Simulation summary

[GGA-PBEsol] GeO4Si [No. 18], (100) biaxial strain, ε = +1.2% (remark: without LO-TO splitting): highest phonon wavenumber at q = 0 (without LO–TO splitting) = 822 cm^-1
[PET-MAD-S 1.6 (machine-learned potential)] Hf3Zr4N7 [Immm] (remark: without LO-TO splitting): highest phonon wavenumber at q = 0 (without LO–TO splitting) = 504 cm^-1